Simulation summary

[r2SCAN] HoRu2Si2 (space group No. 139): shear modulus of elasticity = 87 GPa, Young modulus = 222 GPa
[r2SCAN with the gap of HSE06, with independent particles] MgGa2SiN4 (space group No. 121): largest principal refractive index at 532 nm = 2.18
[phonons at Γ and the response to a field (r2SCAN)] half-Heusler TiPdSn (space group F-43m): static relative permittivity supplied to AMSET = 27.4, effective energy of the polar optical phonons = 30 meV
[r2SCAN+rVV10] ordered Ga0.25Al0.75 (211) (space group No. 221): γ_surf = 1.02 J/m^2
[Boltzmann equation in r2SCAN, with Mg's mass set to 137.3] MgZr2O5 (space group No. 63), temperature: 600, mass of: Mg, mass: 137.3: κl,avg (600 K, BTE, r2SCAN, mass of one element modified) = 3.45 W/mK, phonon thermal conductivity κph in the highest-κ direction at 600 K, from the Boltzmann equation with r2SCAN and a modified mass for one element = 3.90 W/mK, r2SCAN BTE phonon thermal conductivity κph in the direction of poorest heat conduction at 600 K, with one element assigned a different mass = 3.15 W/mK, ratio of maximum to minimum directional lattice thermal conductivity at 600 K from the Boltzmann transport equation with r2SCAN and an altered atomic mass for one element = 1.24, direction-averaged κL at 600 K without isotope scattering (r2SCAN phonon BTE, modified atomic mass for one element) = 3.46 W/mK, mean phonon Γ/ω at 600 K (r2SCAN BTE, atomic mass of one species altered) = 5.88 %
[r2SCAN] Y4PdZn (space group No. 216): net spin moment = 0.00 μB per atom
[r2SCANh] Ag2CuRuO4 (space group No. 10) (remark: the magnetic order is undecided): net spin moment = 0.00 μB per atom
[r2SCAN with independent particles and r2SCANh's gap, where absorption reaches 1 per μm] Li2Mg3Si2 (space group P42mc), gap: own, wavelength: 589, thickness: 500 (remark: by direct transitions alone, 0.85 eV above the indirect gap): photon energy at α = 1 × 10⁴ cm⁻¹ = 1.38 eV
[r2SCAN+rVV10] cubic antiperovskite Mg3AsN: formation energy = -0.92 eV atom⁻¹
[r2SCAN+rVV10] Al2Si2O7 (space group C2/c): aa component of the lattice thermal conductivity tensor at room temperature (BTE with r2SCAN force constants) = 20.61 W/mK, b-axis κl at room temperature obtained by solving the BTE with the r²SCAN functional = 20.75 W/mK, κL,c(300 K) from DFT (r2SCAN) + phonon BTE = 23.64 W/mK, Λ50 at room temperature (phonon BTE, r2SCAN) = 136.3 nm, direction-averaged phonon thermal conductivity of the isotopically pure crystal at room temperature from the Boltzmann transport equation with r2SCAN = 21.85 W/mK, four-phonon contribution to the total scattering rate of heat-carrying phonons at room temperature (BTE, r2SCAN) = 7.3 %
[r2SCAN+rVV10] Zn4B6O13 (space group No. 217): shear modulus of elasticity = 94 GPa, Young modulus = 244 GPa
[PBEsol] SrSc2O2 (space group No. 139): net spin moment = 0.00 μB per atom